Computed values

Ba₂Zn₃Sb₂O₂ [I4/mmm, No. 139] by r2SCAN → calculated band gap 0.00 eV
ScIrSi₂ [Pnma, No. 62] by r2SCAN → shear modulus 102 GPa, Young's modulus 253 GPa, Poisson ratio 0.24, density 8.00 g/cm³, hydrostatic bulk modulus 160 GPa, universal anisotropy index 0.23
Ag₂P₃ [C2/m, No. 12] by r2SCAN → electrons per atom (filled shells, Ag 4d) 9.8, band centre from the valence band top (filled shells, Ag 4d) -4.45 eV, electrons per atom (filled shells, P 3p) 3.6, band centre from the valence band top (filled shells, P 3p) -4.26 eV
La3Mn2C6 [P63/m] by r2SCAN → volume 15.1 Å³/atom
K₄PbNp₃O₁₂ [Im3̄m, No. 229] by HSE06 → calculated band gap 2.93 eV
Cr₃AlC [Pm3̄m, No. 221] by r2SCAN (remark: metallic, and in good metals electrons carry most of the heat) → bulk over shear modulus 1.16, longitudinal sound speed 8.08 km/s, transverse sound speed 5.11 km/s, mean sound speed 5.62 km/s, Debye temperature 726 K, minimum lattice thermal conductivity 1.9 W/(m K)
Y₂Pd₃AgSi₄ [P4̄m2, No. 115] by r2SCAN → permittivity at 633 nm (ε1) -1.3, permittivity at 633 nm (ε2) 13
FeRh₂Se₄ [C2/m, No. 12] by GW (G0W0 from HSE06) → calculated least direct gap 0.99 eV, calculated band gap with spin-orbit coupling 0.79 eV, quasiparticle weight at valence top 0.77, quasiparticle weight at conduction bottom 0.75
La3AuGeSe7 [P63] by r²SCAN+rVV10 → formation energy -1.62 eV/atom
Rb₂Ca₂BiAs [P4mm, No. 99] by r²SCAN+rVV10 → volume 38.1 Å³/atom
Na₃LiNiSeO₆ [C2, No. 5] by r²SCAN+U → other spins edge below the valence band top 0.44 eV, other spins edge above the conduction band bottom 0.08 eV
Rb₄CdSb₂ [R3̄m, No. 166] by r²SCAN + SOC → valence spin splitting 0.00 meV, valence spin splitting coefficient α 0.00 eV Å, conduction spin splitting 0.00 meV, conduction spin splitting coefficient α 0.00 eV Å